Relaxed structures from a DFT study of the Ga vacancy at the As core of the Frank partial of vacancy type in GaAs (F-43m)

They can include metastable forms and reference structures, such as a clean host or a free molecule. Learned potentials proposed many of the starting structures, and made any amorphous part.

The defect in the dipole's cell (As308Ga307, charge -1), relaxed in r2SCAN:
615
Lattice="21.3215 -21.2769 -1.8854 20.0624 21.2769 1.9412 0 0 16.0337" pbc="T T T"
As 23.98 -11.882 0.047
Ga 26.304 -11.057 0.022
As 26.298 -8.594 0.03
Ga 21.704 -7.754 0.045
Ga 28.545 -7.626 0.006
As 33.076 -7.465 0.028
Ga 14.816 -7.388 0.047
Ga 7.863 -6.638 0.042
As 21.708 -5.308 0.043
As 28.515 -5.215 0.022
As 14.846 -4.961 0.042
Ga 24.01 -4.547 0.035
As 7.905 -4.178 0.03
Ga 30.555 -3.884 0.035
As 35.278 -3.733 0.05
Ga 10.268 -3.601 -0.045
Ga 3.343 -2.968 0.031
As 24.1 -2.112 0.032
Ga 29.54 -1.701 0.037
Ga 26.362 -1.227 0.018
As 3.478 -0.489 0.045
As 19.101 -18.339 0.094
Ga 21.49 -17.581 0.098
As 21.595 -15.117 0.072
Ga 23.962 -14.349 0.056
Ga 16.95 -14.094 0.073
As 17.004 -11.628 0.059
Ga 19.352 -10.945 0.059
Ga 12.433 -10.399 0.074
As 19.38 -8.494 0.052
As 12.448 -7.947 0.082
Ga 35.274 -6.261 0.052
Ga 17.189 -4.324 0.057
Ga 37.636 -2.848 0.056
As 17.244 -1.907 0.075
Ga 19.556 -1.171 0.062
Ga 12.668 -0.605 0.083
As 37.706 -0.351 0.05
Ga 14.932 2.12 0.212
As 12.568 1.728 0.846
Ga 9.588 7.335 1.753
As 9.609 9.893 1.811
Ga 7.447 3.476 1.923
As 7.41 6.078 1.906
As 14.091 7.65 1.935
Ga 11.686 11.314 1.906
Ga 27.518 -14.333 2
As 27.507 -11.823 2.018
Ga 29.743 -10.701 1.953
As 22.844 -8.588 2.049
As 29.786 -8.216 2.005
Ga 25.156 -7.774 2.034
Ga 31.896 -6.799 2.031
As 25.151 -5.32 2.038
Ga 27.409 -4.391 2.022
As 31.892 -4.282 2.036
As 4.487 -3.854 2.034
Ga 6.873 -3.193 2.042
Ga 34.053 -2.935 2.046
As 27.722 -1.958 2.028
As 13.711 -1.74 2.032
Ga 22.998 -1.251 2.044
As 7.124 -0.706 2.038
As 34.062 -0.303 2.041
Ga 4.793 0.296 2.027
Ga 31.871 0.995 2.031
As 23.002 1.176 2.042
Ga 25.305 1.952 2.033
As 4.984 2.79 2.012
As 32.155 3.478 2.023
Ga 34.54 4.035 2.024
As 25.304 4.359 2.027
Ga 27.648 4.927 2.022
Ga 20.825 5.304 2.034
As 34.655 6.522 2.011
As 27.73 7.36 2.007
As 20.855 7.742 2.003
Ga 30.108 7.866 2.008
Ga 23.167 8.479 2.003
Ga 16.329 8.581 1.977
As 30.128 10.321 1.998
As 23.191 10.921 1.986
As 16.31 11.027 1.955
Ga 25.53 11.602 1.99
Ga 18.613 11.865 1.968
As 25.561 14.046 1.978
As 18.634 14.322 1.957
Ga 20.973 15.101 1.967
As 21.035 17.559 1.96
As 22.684 -18.409 2.104
Ga 17.936 -17.484 2.095
As 25.152 -15.162 2.056
As 18.068 -15.003 2.079
Ga 20.434 -14.275 2.075
As 20.485 -11.81 2.064
As 13.551 -11.334 2.067
Ga 22.825 -11.048 2.051
Ga 15.905 -10.716 2.067
As 15.927 -8.269 2.062
As 8.959 -7.57 2.052
Ga 18.273 -7.621 2.06
Ga 11.308 -6.964 2.057
As 18.298 -5.185 2.06
As 11.32 -4.486 2.052
Ga 20.611 -4.455 2.053
Ga 13.731 -4.129 2.051
As 20.693 -2.019 2.053
Ga 16.081 -1.075 2.065
Ga 38.947 0.457 2.053
As 16.267 1.318 2.065
Ga 18.531 2.1 2.057
As 18.536 4.529 2.054
Ga 13.87 5.25 2.183
As 11.434 4.845 2.565
As 12.772 1.502 3.336
As 10.883 6.923 3.765
Ga 12.922 8.305 3.925
As 12.901 10.731 3.93
As 15.15 14.258 3.946
As 17.498 17.601 3.95
Ga 26.303 -11.061 4.026
As 26.296 -8.596 4.034
As 12.451 -7.937 4.038
Ga 28.534 -7.61 4.001
As 33.073 -7.464 4.043
As 28.508 -5.204 4.021
Ga 24.013 -4.549 4.047
Ga 30.553 -3.882 4.032
Ga 3.346 -2.965 4.03
As 17.256 -1.906 4.047
Ga 29.537 -1.701 4.014
Ga 19.567 -1.168 4.047
Ga 26.364 -1.233 4.047
As 3.484 -0.484 4.008
Ga 1.155 0.396 4
As 30.53 0.497 4.039
Ga 35.356 0.52 4.037
Ga 21.877 2.018 4.045
Ga 15.074 2.125 3.995
As 8.583 2.583 4.049
As 35.616 3.053 4.033
Ga 3.767 3.635 3.985
As 28.734 4.116 4.047
As 21.919 4.453 4.044
Ga 31.122 4.481 4.039
Ga 24.224 5.192 4.048
As 31.215 6.938 4.018
Ga 33.578 7.484 4.019
As 24.28 7.621 4.006
As 17.444 7.78 3.997
Ga 26.618 8.275 3.99
Ga 19.738 8.585 4.006
As 26.646 10.708 3.988
As 19.75 11.033 3.979
Ga 29.019 11.25 3.999
Ga 15.137 11.782 3.955
Ga 22.075 11.792 3.986
As 22.114 14.246 3.974
Ga 24.466 14.957 3.984
Ga 17.467 15.133 3.958
Ga 19.867 18.4 3.959
As 19.96 20.876 3.952
As 19.109 -18.338 4.102
Ga 21.501 -17.583 4.106
As 21.598 -15.118 4.08
Ga 23.965 -14.351 4.064
Ga 16.95 -14.098 4.083
As 23.98 -11.884 4.053
As 17.004 -11.631 4.076
Ga 19.353 -10.945 4.07
Ga 12.44 -10.389 4.057
As 19.381 -8.494 4.068
Ga 21.707 -7.755 4.057
Ga 14.819 -7.378 4.073
Ga 7.86 -6.643 4.06
Ga 35.273 -6.261 4.058
As 21.71 -5.309 4.06
As 14.847 -4.948 4.071
Ga 17.193 -4.324 4.064
As 7.898 -4.178 4.065
As 35.277 -3.733 4.05
Ga 37.634 -2.847 4.064
As 24.1 -2.114 4.055
Ga 12.698 -0.804 4.061
As 37.704 -0.35 4.055
Ga 8.229 0.098 4.133
As 26.394 1.148 4.053
As 19.584 1.263 4.076
As 15.166 4.514 4.092
Ga 17.431 5.346 4.06
Ga 10.268 -3.652 4.158
Ga 11.076 3.09 4.204
As 10.343 -1.231 4.777
Ga 28.61 1.826 4.803
Ga 9.563 7.351 5.827
As 9.6 9.887 5.843
As 7.369 6.136 5.907
Ga 11.689 11.314 5.931
As 27.498 -11.812 6.034
Ga 29.712 -10.649 5.952
As 29.774 -8.176 6.001
Ga 25.162 -7.775 6.044
Ga 31.89 -6.772 6.035
As 25.157 -5.322 6.048
Ga 27.417 -4.395 6.034
As 31.885 -4.259 6.042
As 4.467 -3.851 6.042
As 27.746 -1.962 6.04
As 13.87 -1.592 6.049
As 34.123 -0.331 6.049
Ga 4.665 0.333 6.029
Ga 31.93 0.874 6.04
Ga 25.215 1.911 6.047
As 4.963 2.815 6.001
As 32.152 3.415 6.031
Ga 7.399 3.583 6.013
Ga 34.525 4.027 6.035
As 25.339 4.34 6.037
Ga 27.669 5.06 6.029
As 34.654 6.515 6.026
As 14.005 7.513 5.958
As 27.716 7.456 6.014
As 20.867 7.737 6.004
Ga 30.111 7.884 6.016
Ga 16.261 8.512 5.995
Ga 23.177 8.482 6.007
As 30.136 10.336 6.007
As 23.193 10.922 5.992
As 16.285 10.979 5.966
Ga 25.537 11.584 5.998
Ga 18.593 11.842 5.979
As 25.563 14.034 5.99
As 18.625 14.306 5.966
Ga 20.967 15.094 5.974
As 21.035 17.556 5.964
As 22.697 -18.404 6.116
Ga 17.935 -17.484 6.1
As 25.149 -15.153 6.077
As 18.069 -15.004 6.088
Ga 20.434 -14.274 6.083
Ga 27.51 -14.323 6.051
As 20.488 -11.81 6.073
As 13.542 -11.309 6.076
Ga 22.828 -11.048 6.06
Ga 15.901 -10.713 6.081
As 22.849 -8.588 6.058
As 15.921 -8.265 6.083
As 8.976 -7.577 6.062
Ga 18.267 -7.615 6.073
Ga 11.36 -7.089 6.07
As 18.284 -5.179 6.078
As 11.41 -4.665 6.071
Ga 20.6 -4.454 6.065
Ga 13.75 -4.026 6.068
Ga 6.835 -3.17 6.063
Ga 34.066 -2.944 6.053
As 20.652 -2.019 6.072
Ga 22.966 -1.259 6.058
Ga 16.213 -1.032 6.064
As 6.922 -0.643 6.085
Ga 38.956 0.458 6.061
As 22.934 1.169 6.062
As 16.112 1.372 6.084
Ga 18.428 2.114 6.062
As 18.516 4.541 6.082
Ga 13.991 5.059 6.137
Ga 20.814 5.296 6.051
As 12.045 3.502 6.465
As 10.375 -1.197 7.302
Ga 28.612 1.83 7.276
Ga 12.7 -0.524 7.922
As 10.717 6.877 7.876
As 12.882 10.667 7.938
Ga 26.301 -11.054 8.048
As 26.298 -8.593 8.048
Ga 28.54 -7.615 8.024
As 33.069 -7.443 8.044
As 28.513 -5.207 8.038
As 7.914 -4.167 8.048
Ga 30.554 -3.879 8.05
Ga 10.277 -3.614 7.972
Ga 3.356 -2.954 8.048
Ga 26.365 -1.231 8.037
Ga 8.333 0.198 7.966
Ga 1.161 0.4 8.036
As 30.531 0.5 8.039
As 26.399 1.15 8.037
As 35.616 3.05 8.038
Ga 3.785 3.646 8.01
As 28.735 4.124 8.016
Ga 31.124 4.483 8.02
Ga 24.221 5.189 8.025
As 31.216 6.941 8.019
Ga 33.576 7.502 8.024
As 24.278 7.619 8.016
As 17.47 7.799 7.994
Ga 12.854 8.205 7.956
Ga 26.616 8.272 8.035
Ga 19.761 8.594 7.999
As 26.644 10.704 8.013
As 19.759 11.04 7.985
Ga 29.016 11.247 8.011
Ga 15.117 11.76 7.961
Ga 22.082 11.797 7.993
As 15.142 14.247 7.952
As 22.114 14.25 7.982
Ga 24.464 14.959 7.988
Ga 17.463 15.13 7.965
As 17.501 17.602 7.957
Ga 19.875 18.404 7.967
As 19.986 20.882 7.96
As 19.102 -18.338 8.105
Ga 21.49 -17.579 8.108
As 21.592 -15.116 8.089
Ga 23.956 -14.344 8.082
Ga 16.953 -14.095 8.092
As 23.978 -11.879 8.065
As 17.008 -11.628 8.084
Ga 19.356 -10.943 8.078
Ga 12.436 -10.392 8.092
As 19.383 -8.492 8.075
As 12.448 -7.936 8.103
Ga 21.709 -7.755 8.065
Ga 14.808 -7.347 8.082
Ga 7.869 -6.635 8.059
Ga 35.273 -6.254 8.066
As 21.711 -5.308 8.066
As 14.827 -4.904 8.089
Ga 24.014 -4.549 8.053
Ga 17.179 -4.3 8.081
As 35.277 -3.728 8.065
Ga 37.635 -2.846 8.071
As 24.1 -2.113 8.055
As 17.219 -1.878 8.114
Ga 29.539 -1.699 8.054
Ga 19.54 -1.159 8.088
As 3.497 -0.469 8.062
As 37.704 -0.35 8.065
Ga 35.356 0.519 8.061
As 19.54 1.272 8.076
Ga 21.845 2.018 8.07
As 8.567 2.822 8.081
As 21.915 4.452 8.056
Ga 17.423 5.375 8.102
Ga 15.023 2.14 8.155
As 15.16 4.542 8.186
As 12.613 1.885 8.342
Ga 10.655 4.395 8.291
Ga 9.475 7.596 9.816
As 9.53 10.05 9.887
Ga 11.686 11.346 9.925
Ga 29.692 -10.625 10.038
As 29.766 -8.16 10.047
Ga 27.412 -4.39 10.044
As 4.509 -3.832 10.049
As 27.727 -1.958 10.049
Ga 4.818 0.318 10.042
Ga 31.873 0.995 10.047
As 4.972 2.819 10.041
As 32.157 3.479 10.039
Ga 34.542 4.036 10.04
As 25.301 4.359 10.046
Ga 27.646 4.929 10.04
As 7.375 6.186 9.968
As 34.658 6.523 10.029
As 27.731 7.362 10.024
As 14.113 7.653 9.955
As 20.863 7.744 10.013
Ga 30.109 7.867 10.025
Ga 23.173 8.481 10.016
Ga 16.353 8.591 9.993
As 30.132 10.324 10.016
As 23.197 10.925 10.001
As 16.315 11.033 9.971
Ga 25.535 11.607 10.006
Ga 18.62 11.871 9.985
As 25.568 14.053 9.994
As 18.64 14.327 9.973
Ga 20.98 15.108 9.984
As 21.045 17.567 9.976
As 22.666 -18.408 10.116
Ga 17.938 -17.486 10.111
As 25.133 -15.156 10.09
As 18.069 -15.007 10.096
Ga 20.434 -14.277 10.095
Ga 27.489 -14.315 10.086
As 20.487 -11.812 10.082
As 27.486 -11.804 10.062
As 13.552 -11.329 10.085
Ga 22.826 -11.05 10.073
Ga 15.903 -10.702 10.085
As 22.847 -8.59 10.067
As 15.923 -8.248 10.083
Ga 25.159 -7.774 10.056
As 8.969 -7.56 10.068
Ga 18.271 -7.608 10.078
Ga 11.316 -6.936 10.076
Ga 31.893 -6.779 10.055
As 25.154 -5.321 10.057
As 18.288 -5.17 10.081
As 11.32 -4.45 10.081
Ga 20.605 -4.448 10.071
As 31.888 -4.268 10.055
Ga 13.701 -3.952 10.067
Ga 6.899 -3.156 10.055
Ga 34.053 -2.93 10.063
As 20.677 -2.01 10.076
As 13.61 -1.518 10.073
Ga 22.987 -1.249 10.063
Ga 16.026 -1.022 10.095
As 7.183 -0.641 10.056
As 34.064 -0.301 10.057
Ga 38.946 0.459 10.066
As 22.985 1.179 10.065
Ga 25.294 1.951 10.051
Ga 18.445 2.106 10.093
Ga 7.389 3.604 10.099
As 18.521 4.538 10.101
Ga 20.816 5.304 10.064
As 16.15 1.371 10.156
Ga 13.974 5.26 10.204
As 11.557 4.745 10.679
As 12.575 1.716 11.745
As 10.874 6.941 11.676
Ga 12.935 8.318 11.933
As 12.899 10.743 11.935
Ga 28.523 -7.592 12.048
Ga 3.35 -2.96 12.043
Ga 29.541 -1.699 12.037
As 3.484 -0.481 12.009
Ga 1.153 0.395 12.008
As 35.617 3.052 12.049
Ga 3.736 3.641 12.02
As 31.217 6.94 12.035
Ga 33.581 7.488 12.035
As 24.28 7.623 12.023
As 17.47 7.794 12.009
Ga 26.619 8.279 12.008
Ga 19.76 8.592 12.016
As 26.651 10.713 12.005
As 19.762 11.042 11.995
Ga 29.025 11.258 12.015
Ga 15.141 11.79 11.97
Ga 22.086 11.802 12.001
As 15.151 14.265 11.959
As 22.127 14.259 11.99
Ga 24.48 14.973 12
Ga 17.47 15.139 11.973
As 17.5 17.606 11.964
Ga 19.869 18.403 11.973
As 19.96 20.879 11.961
As 19.103 -18.341 12.12
Ga 21.493 -17.585 12.128
As 21.591 -15.121 12.103
Ga 23.956 -14.353 12.1
Ga 16.95 -14.1 12.097
As 23.973 -11.885 12.08
As 17.005 -11.633 12.086
Ga 26.291 -11.053 12.066
Ga 19.353 -10.945 12.085
Ga 12.442 -10.379 12.072
As 26.291 -8.59 12.063
As 19.382 -8.494 12.079
As 12.448 -7.925 12.055
Ga 21.707 -7.755 12.072
As 33.074 -7.459 12.057
Ga 14.804 -7.325 12.076
Ga 7.86 -6.641 12.072
Ga 35.274 -6.257 12.074
As 21.711 -5.309 12.072
As 28.503 -5.191 12.055
As 14.816 -4.878 12.07
Ga 24.014 -4.548 12.063
Ga 17.173 -4.297 12.082
As 7.896 -4.177 12.076
Ga 30.555 -3.88 12.058
As 35.278 -3.73 12.066
Ga 37.635 -2.845 12.079
As 24.101 -2.113 12.067
As 17.213 -1.877 12.07
Ga 19.533 -1.155 12.066
Ga 26.365 -1.232 12.062
As 37.705 -0.349 12.07
As 30.534 0.499 12.056
Ga 35.357 0.52 12.053
As 26.399 1.149 12.063
As 19.538 1.276 12.102
Ga 21.843 2.02 12.063
Ga 14.916 2.15 12.139
As 8.561 2.648 12.139
As 28.737 4.119 12.062
As 21.913 4.455 12.068
Ga 31.125 4.482 12.056
Ga 24.22 5.193 12.066
Ga 17.393 5.361 12.105
Ga 10.258 -3.63 12.194
Ga 12.642 -0.611 12.234
Ga 8.26 0.136 12.192
As 15.117 4.54 12.197
Ga 10.986 3.364 12.688
Ga 28.613 1.828 12.816
As 10.323 -1.23 12.861
Ga 9.579 7.312 13.788
As 7.383 6.085 13.936
As 14.103 7.637 13.948
As 9.604 9.875 13.853
Ga 11.682 11.319 13.938
Ga 29.735 -10.684 13.982
As 29.782 -8.202 14.025
Ga 4.64 0.317 14.045
As 4.907 2.797 14.021
As 32.154 3.415 14.048
Ga 27.673 5.063 14.045
As 34.654 6.515 14.042
As 27.717 7.46 14.032
As 20.864 7.738 14.025
Ga 30.113 7.889 14.032
Ga 23.175 8.481 14.026
Ga 16.335 8.581 14.005
As 30.139 10.341 14.023
As 23.193 10.922 14.009
As 16.315 11.028 13.98
Ga 25.536 11.585 14.014
Ga 18.618 11.869 13.994
As 25.563 14.035 14.007
As 18.638 14.326 13.981
Ga 20.977 15.105 13.99
As 21.04 17.564 13.978
As 22.682 -18.41 14.139
Ga 17.934 -17.486 14.12
As 25.162 -15.165 14.096
As 18.065 -15.006 14.105
Ga 20.429 -14.277 14.103
Ga 27.537 -14.338 14.062
As 20.484 -11.812 14.09
As 27.507 -11.823 14.054
As 13.54 -11.309 14.09
Ga 22.822 -11.047 14.082
Ga 15.899 -10.712 14.084
As 22.845 -8.587 14.076
As 15.919 -8.263 14.07
Ga 25.155 -7.769 14.066
As 8.973 -7.575 14.077
Ga 18.265 -7.616 14.081
Ga 11.356 -7.084 14.089
Ga 31.892 -6.785 14.057
As 25.154 -5.317 14.067
As 18.283 -5.181 14.078
As 11.405 -4.662 14.095
Ga 20.598 -4.454 14.073
Ga 27.412 -4.385 14.062
As 31.889 -4.269 14.063
Ga 13.738 -4 14.103
As 4.452 -3.867 14.057
Ga 6.816 -3.192 14.069
Ga 34.068 -2.948 14.072
As 20.65 -2.02 14.073
As 27.746 -1.955 14.061
Ga 22.964 -1.259 14.066
Ga 16.174 -1.018 14.106
As 6.876 -0.69 14.066
As 34.125 -0.333 14.066
Ga 38.956 0.455 14.077
Ga 31.933 0.874 14.057
As 22.938 1.169 14.062
Ga 25.218 1.913 14.054
Ga 18.388 2.116 14.107
Ga 7.343 3.483 14.133
Ga 34.527 4.026 14.051
As 25.344 4.342 14.05
As 18.496 4.543 14.113
Ga 20.798 5.296 14.072
As 13.829 -1.567 14.151
As 16.065 1.385 14.167
Ga 13.864 5.23 14.178
As 11.644 4.424 14.905
Ga 28.613 1.829 15.289
As 10.318 -1.18 15.382
As 10.912 6.752 15.715
Ga 12.908 8.261 15.927
As 12.896 10.704 15.944
Ga 8.174 0.203 15.975
As 26.4 1.154 16.048
As 8.664 2.63 16.02
Ga 3.766 3.628 16.037
As 28.737 4.123 16.032
Ga 31.125 4.483 16.036
Ga 24.226 5.191 16.037
As 31.216 6.942 16.035
Ga 33.576 7.502 16.039
As 24.276 7.621 16.035
As 17.459 7.781 16.019
Ga 19.748 8.582 16.023
As 26.642 10.705 16.03
As 19.753 11.031 16.003
Ga 29.014 11.25 16.027
Ga 15.131 11.779 15.975
Ga 22.075 11.789 16.011
As 22.107 14.241 15.998
As 15.148 14.26 15.968
Ga 24.454 14.948 16.005
Ga 17.468 15.137 15.982
As 17.502 17.607 15.973
Ga 19.876 18.405 15.982
As 19.987 20.882 15.973
Ga 1.153 0.394 16.055
As 30.531 0.498 16.055
Ga 35.357 0.517 16.079
As 19.579 1.26 16.07
Ga 21.871 2.016 16.075
As 35.615 3.048 16.056
As 21.922 4.451 16.065
Ga 17.351 5.344 16.12
Ga 26.615 8.273 16.053
As 15.068 4.535 16.19
